Calculated properties

compound  space group  method  θD from the mean sound velocity [K]
BaCa3Te4  P4/mmm  PBEsol  221.5
Cs3AuCl2  I4/mmm, tetragonal  rev-vdW-DF2  114.4
Sc4AsSb2Bi  P2/m  PBEsol  289.8
Sr3Ca2ZnN3Cl3  Cm, monoclinic  r2SCAN  362.8
In2Al2NSb3  P-4m2  PBEsol  225.5
Li2GeI4  C2/m, monoclinic  PBEsol  145.2
In2GaAlSb4  Pmm2, orthorhombic  PBEsol  219.4
Ba4ZrSnO8  Cmmm, orthorhombic  PET-OMat-S (machine-learned potential)  371.4